Calculated properties

FeSi-type PtAl by RPBE (remark: not checked against measurements) → spin-summed Fermi surface area 9.26 Å⁻², average carrier speed at the Fermi level 5.79 ×10⁵ m/s, g(EF), electronic density of states per atom at the Fermi level 0.183 states/(eV atom)
SiC [F-43m], Zr on Si's site at the antiphase boundary on (110), after sliding sideways from the ideal structure, charge 0 by HSE06 on r2SCAN geometries (remark: not checked against measurements; the reference site may not be converged) → segregation energy at the site closest to the fault plane (negative = bound) 0.347 eV, minimum segregation energy among sites near the fault, negative if attractive -0.543 eV
diamond cubic silicon, point defect C_i by HSE06 → nearest-neighbor C-Si distance (charge state +1) 1.77 angstrom, nearest-neighbor C-Si distance (charge state 0) 1.74 angstrom, nearest-neighbor C-Si distance (charge state -1) 1.77 angstrom
atomic Si overlayer on the Co-Si co-terminated (100) face of CoSi, 1.17 nm² cell by rev-vdW-DF2 (remark: not checked against measurements) → E_form per adsorbate (mean, 0.9 nm⁻², reference states SiH4(g), H2(g)) -0.31 eV, E_form per adsorbate (mean, 2.6 nm⁻², reference states SiH4(g), H2(g)) -0.44 eV, E_form per adsorbate (mean, 12.8 nm⁻², reference states SiH4(g), H2(g)) -0.42 eV, E_form per adsorbate (mean, 13.7 nm⁻², reference states SiH4(g), H2(g)) -0.40 eV, E_form per adsorbate (mean, 15.4 nm⁻², reference states SiH4(g), H2(g)) -0.34 eV
CHCC adsorbate on Ru(10-11) by rev-vdW-DF2 (remark: this method missed its lab check) → formation energy (reference species: CH4(g), H2(g)) 2.85 eV
MoO2Cl2 adsorbate on a hydroxylated Y2O3(111) surface (bixbyite structure) with a bridging OH coverage of 3.1 per nm², coverage 0.52 per nm², reacted: split into MoO2Cl (on O and Y) and Cl (on Y), 1 Mo-Cl bond opened by r2SCAN+rVV10 (remark: not checked against measurements; other products may be lower) → energy change on reactive adsorption of the gas-phase molecule (negative if exothermic) -3.39 eV
tetragonal zirconia, point defect P_Zr by HSE06 (remark: the host's gap may be too narrow; this method missed its lab check) → (+/-) defect level above the top of the valence band 4.53 eV, (+/-) defect level below the bottom of the conduction band 1.21 eV
the gas-phase dissociative electron attachment e⁻ + Co(OMe) → Co + OCH3⁻ by ωB97M-V//ωB97X-D3(BJ) (remark: not checked against measurements; a ground state's spin is unsure; spin-contaminated) → reaction threshold energy from thermochemistry at 0 K 1.63 eV
gas-phase reaction Cu(hfac)(cod) → Cu(cod) + hfac, cod: 1,5-cyclooctadiene, hfac: hexafluoroacetylacetonate by RPBE//PBE0-D3(BJ) (remark: not checked against measurements) → ΔrH(298 K) 429.8 kJ/mol
clean Mo(110), MoCl5 adsorbed on a full inhibitor layer of 1-octanethiol (bound by OctSH → C8H17S* + ½ H2; 5.9 per nm²), 1.54 nm² cell by transition-state theory on rev-vdW-DF2//r2SCAN+rVV10 (remark: not checked against measurements; the adsorbed precursor is ionized, so this holds only at about one per cell; with estimated vibrations) → Ea(molecular desorption, 400 °C) in the Arrhenius rate law 0.86 eV, log10 k_des (k_des in s⁻¹) for desorption of the intact molecule at 250 °C 8.5, log10 k_des (k_des in s⁻¹) for desorption of the intact molecule at 400 °C 10.4, log10 k_des (k_des in s⁻¹) for desorption of the intact molecule at 550 °C 11.5
reaction N2H4* → 2 NH2* on Ir(111) precovered with 1.2 (MeCp) per nm², 1.61 nm² cell by r2SCAN+rVV10//rev-vdW-DF2 (remark: not checked against measurements) → surface reaction energy ΔE, each adsorbate in its own cell -1.21 eV
HfZrO4 [Pc], C on O's site next to a vacancy of O, polar orthorhombic phase, Hf and Zr in alternate (001) planes, charge -2, on the O site with 2 Hf at 2.13 to 2.25 Å and 2 Zr at 2.13 to 2.26 Å and the O site with 2 Hf at 2.12 to 2.24 Å and 2 Zr at 2.15 to 2.26 Å, atom: C with 2 Zr at 2.09 to 2.10 Å, 2 Hf at 2.12 to 2.19 Å and 2 O at 2.65 to 2.70 Å, part of the defect by r2SCAN → ground-state Bader charge of C -1.82 e
baddeleyite-type hafnium oxide, Sn_Hf-O_i complex, charge +1, C1 symmetry, local vibrational mode: the only one, mainly a stretch of O-O by RPBE at r2SCAN's lattice (remark: its lab check passed, but had no case like this) → harmonic wavenumber 877 cm^-1
Pt2Al3 [P-3m1], point defect C_i by r2SCAN + defect scattering theory (remark: not checked against measurements) → Δρ0,avg/c in the dilute limit 46.2 μΩ cm per at.%, dρ_0,a/dc (c → 0) 32.2 μΩ cm per at.%, c-axis residual resistivity per atomic percent in the dilute limit 74.2 μΩ cm per at.%
α-cristobalite SiO2(101) with 4.9 single Si-OH groups per nm², reaction O-HfCl3* + Me2NNH2 → O-HfCl2(NHNMe2)* + HCl (co-reactant's ligand exchange; following O-H* + HfCl4 → O-HfCl3* + HCl; the grafted Hf is bonded to one O and one OH of the surface), 1.63 nm² cell by RPBE//r2SCAN+rVV10 (remark: r2SCAN+rVV10 missed its lab check on barriers; a barrierless path may exist; a lower path may exist; the saddle may be that of another motion) → ΔE‡ (from the adsorbed state) 0.88 eV, relative energy of the transition state (zero = separated reactants) 0.73 eV, reverse activation energy from an intermediate 0.65 eV, maximum uphill energy along the full pathway through desorption, from any state to any later one 0.88 eV
gas-phase dissociation GeMe3F → GeMe3 + F by B2GP-PLYP-D3(BJ)//ωB97X-D3(BJ) (remark: not checked against measurements) → BDE at 0 K 5.76 eV
wurtzite GaN with 25% Sc on the cation sublattice, (0001) film at -3% biaxial strain, one quasi-random Ga36Sc12N48 cell, single domain by r2SCAN+rVV10 (remark: not checked against measurements) → C11 333 GPa, C12 170 GPa, C13 133 GPa, C33 342 GPa, C44 66 GPa
gallium phosphide (GaP) [F-43m], P-site Sn at the (111) ISF, charge -1, relative to its site in the bulk on the polar fault's lower-energy side by r2SCAN (VASP) (remark: not checked against measurements; uncertain by about 0.005 eV from the potential step across the fault) → E_site (hexagonal stacking, 0.4 Å from the fault midplane toward the anion face) -0.042 eV, segregation energy in a hexagonally stacked layer 2.8 Å from the fault centre towards the cation face -0.035 eV, E_site (cubic stacking, 3.6 Å from the fault midplane toward the anion face) -0.004 eV, segregation energy in a cubic-stacked layer 5.9 Å from the fault centre towards the cation face 0.000 eV, E_site (cubic stacking, 9.9 Å from the fault midplane toward the anion face) 0.003 eV
melt-quenched amorphous InGaZnO4 (quench rate 270 K/ps), Zn atom (bonded to 4 O; 3.74 Å from the defect) at an O vacancy (charge 0; the missing O was bonded to 1 In and 2 Ga; nearest metals Ga at 1.4 Å, Ga at 1.5 Å, In at 2.3 Å, In at 3.3 Å and In at 3.7 Å) by r2SCAN (remark: such values missed their lab check; a learned potential made the glass; includes a lasting rearrangement of the glass) → ⁶⁷Zn C_Q 32.7 MHz, quadrupolar asymmetry 0.50
freestanding (010)-oriented film of θ-phase Al2O3 (C2/m, 7 cation layers thick), indexed on a 11.8 × 2.9 × 5.6 Å cell, bare by r2SCAN+rVV10 (remark: not checked against measurements; it may have no barrier to the lower form; only metastable) → surface energy per unit area (mean of both faces) 2.38 J m⁻², energy relative to the bulk α (corundum, R-3c) phase 757.4 meV per cation, ΔE above the lowest-energy configuration found for the same film 65 meV per cation, absolute electrostatic potential energy difference between the vacuum regions on either side of the slab 0.00 eV
gas-phase bond fission of HfHCl3 yielding HfHCl2 + Cl by B2GP-PLYP-D3(BJ)//ωB97X-D3(BJ) (remark: not checked against measurements) → BDE at 0 K 5.43 eV
gas-phase reaction SiH3CH3 → SiH2CH3 + H by CCSD(T)//PBE0-D3(BJ) (remark: not checked against measurements) → ΔrH(298 K) 387.6 kJ/mol
first intermediate in the aqueous cleavage of the Ge-O bond of Ge(OH)F2-OGe(OH)3 (a cluster model of GeO2) by water, 3 further explicit waters, in pure water, associative path; at this point: adduct by ωB97M-V/SMD//B3LYP-D4 → Wiberg bond index of the Ge–O bond to the leaving group 0.74, q_IAO(central Ge) 1.84 e, leaving O atom charge (IAO) -0.94 e
the gas-phase reaction GeH3Me → GeH3 + Me by a collision-limit estimate on ωB97M-V//PBE0-D3(BJ) (remark: not checked against measurements) → maximum possible log10 k∞ at 200 °C, k∞ in s⁻¹ -17.7, maximum possible log10 k∞ at 300 °C, k∞ in s⁻¹ -11.5, maximum possible log10 k∞ at 400 °C, k∞ in s⁻¹ -7.1
appearance of O⁺ from gaseous RuO3F2 under electron impact (co-products: RuO2F2 + 2 e⁻) by PBE0-D3(BJ)//ωB97X-D3(BJ) (remark: not checked against measurements; the double hybrid and the other functionals disagree) → reaction threshold energy from thermochemistry at 0 K 15.67 eV
hafnium dodecaboride (HfB12) [Fm-3m], r2SCAN structure by LAK + Boltzmann transport with a constant mean free path (remark: the same calculation in r2SCAN missed its lab check) → ordinary Hall effect (OHE) coefficient at 295 K (weak field, negative for electrons) -2.28 ×10⁻¹⁰ m³/C
Zn- and Mo-codoped o-ZrO2 (Pca2₁), Zn at 3.12% and Mo at 3.12% of the cation sublattice, stress-free, one quasi-random Zr30ZnMoO64 cell by r2SCAN+rVV10 (remark: not checked against measurements) → ⟨ε∞⟩ 5.17
aqueous equilibrium [MoO2(HPO4)(OH)(H2O)2]⁻ ⇌ [MoO2(PO4)(OH)(H2O)]²⁻ + H2O + H⁺, ligand, in any protonation state: phosphate by PBE0-D3(BJ)/SMD//B3LYP-D4 with no outer waters and a literature proton hydration energy (remark: the same calculation in ωB97M-V/SMD missed its lab check; the method's mean absolute error on like measurements is 4.1 log units) → dissociation constant (pKa, 25 °C) 5.7
isolated system of one neutral titanium atom and one neutral nickel atom, lowest electronic state found, relative to the separate atoms by scalar-relativistic MP2 (remark: not checked against measurements) → pair potential V(r) at r = 1.1 Å 32.17 eV
MgO [Fm-3m], Li on Mg's site next to a vacancy of Mg, in its lowest form at each charge by HSE06 (remark: the pair may not be bound; the supercell may bias an open shell's anisotropy; not checked against measurements) → min. slope of formation energy vs. (001) biaxial tensile strain across orientational variants of the defect, q = -2, EF = VBM -83 meV/%, upper bound over defect orientations of the formation energy change per unit tensile biaxial strain in the (001) plane, charge -2, Fermi level at VBM -59 meV/%, strain sensitivity of the defect formation energy under [110] uniaxial tensile stress, signed minimum over orientations (q = -2, Fermi level at VBM) -48 meV/%, formation energy change per unit tensile strain under [110] uniaxial stress, highest value over orientations, q = -2, EF at the valence band maximum -12 meV/%
rutile-phase TiO2 containing 1 Sc in place of Ti and 1 Cl in place of O per 8 formula units, lowest arrangement found, stress-free, space group Cm, the ideal rutile cell's axes a ≤ b by LDA (remark: the same calculation in r2SCAN+rVV10 missed its lab check; the cell is polar, so this may be a frozen ferroelectric's response; undoped rutile TiO2 comes out much too soft) → a-axis soft-mode frequency 50 cm^-1, soft TO mode frequency for E ∥ b 50 cm^-1, frequency of the soft mode polarized along c 130 cm^-1, soft-mode share of the a-axis lattice permittivity 0.41, relative contribution of the soft mode to the lattice dielectric constant along b 0.30, ratio of the soft-mode dielectric strength to the ionic permittivity along c 0.24
F substituting for O at the head-to-tail 90° (101) domain wall in tetragonal PbTiO3, charge +1, defect at (0.5, 0, 0.5) of the non-polar parent's cell, one defect per 89 Å² of wall by r2SCAN+rVV10 (remark: not checked against measurements; the periodic cell distorts the wall's potential step; uncorrected for its images' field, which can attract the wall; a lower bound) → largest overall uphill energy for the domain wall to get past the defect, easier of the two directions 0.117 eV, overall energy barrier for the domain wall to pass the defect, harder direction 0.190 eV